DFT results

HfCo2P2 (I4/mmm)
functional: r2SCAN meta-GGA
states at the Fermi level per eV per atom of its element (Hf 5d): 0.34
states at the Fermi level per eV per atom of its element (Co 3d): 0.19
states at the Fermi level per eV per atom of its element (P 3p): 0.044

yttrium cobalt silicide (YCo$_{3}$Si$_{7}$) (R$\bar{3}$c, #167)
functional: r2SCAN meta-GGA
states at the Fermi level per eV per atom of its element (Y 4d): 0.092
states at the Fermi level per eV per atom of its element (Co 3d): 0.26
states at the Fermi level per eV per atom of its element (Si 3p): 0.088